Computed values

gas-phase dissociation Rh(allyl)2⁺ → Rh(allyl)⁺ + allyl by ωB97M-V//ωB97X-D3(BJ) (remark: not checked against measurements; unsure, as CCSD(T) disagrees) => energy change on dissociation at 0 K 3.05 eV
formation of the Br⁺ fragment ion from gaseous PFBr2⁺ by neutral loss of PFBr by ωB97M-V//ωB97X-D3(BJ) (remark: not checked against measurements) => energy change on dissociation at 0 K 4.64 eV
bond cleavage in isolated LaO(OH)⁻ giving LaO + OH⁻ by ωB97M-V//ωB97X-D3(BJ) (remark: not checked against measurements) => energy change on dissociation at 0 K 3.63 eV
gas-phase dissociation SnF4(CO)⁺ (in loosely held pieces) → SnF3(CO) + F⁺ by ωB97M-V//ωB97X-D3(BJ) (remark: not checked against measurements; DFT may falsely share the charge between the ion's pieces) => energy change on dissociation at 0 K 9.69 eV
the gas-phase dissociation AsO2(OH)⁻ → AsO2⁻ + OH by ωB97M-V//ωB97X-D3(BJ) (remark: not checked against measurements) => energy change on dissociation at 0 K 2.00 eV
bond cleavage in isolated Zr(SH)2⁻ giving Zr(SH) + SH⁻ by ωB97M-V//ωB97X-D3(BJ) (remark: not checked against measurements; a ground state's spin is unsure) => energy change on dissociation at 0 K 3.34 eV
gas-phase dissociation CF3CF=CHF⁺ → CHFCFCF2 + F⁺, parent molecule: (Z)-1,2,3,3,3-pentafluoropropene by ωB97M-V//ωB97X-D3(BJ) (remark: not checked against measurements) => energy change on dissociation at 0 K 12.05 eV
gas-phase dissociation Nb(NtBu)(NEt2)⁺ (rearranged) → Nb(NEt2)⁺ (rearranged) + NtBu by ωB97M-V//ωB97X-D3(BJ) (remark: not checked against measurements) => energy change on dissociation at 0 K 5.29 eV
removal of one neutral oxygen atom from gaseous TaO2H⁻ to leave Ta(O)H⁻ by ωB97M-V//ωB97X-D3(BJ) (remark: not checked against measurements) => energy change on dissociation at 0 K 8.01 eV
gas-phase dissociation FeCp(OH)⁺ → Fe(OH)⁺ + Cp by ωB97M-V//ωB97X-D3(BJ) (remark: not checked against measurements; a ground state's spin is unsure; spin-contaminated) => energy change on dissociation at 0 K 3.22 eV
the gas-phase dissociation Te(SiMe3)Cl⁺ → TeCl⁺ + SiMe3 by ωB97M-V//ωB97X-D3(BJ) (remark: not checked against measurements) => energy change on dissociation at 0 K 3.90 eV
the gas-phase dissociation PO2F⁺ → POF⁺ + O by ωB97M-V//ωB97X-D3(BJ) (remark: not checked against measurements) => energy change on dissociation at 0 K 3.79 eV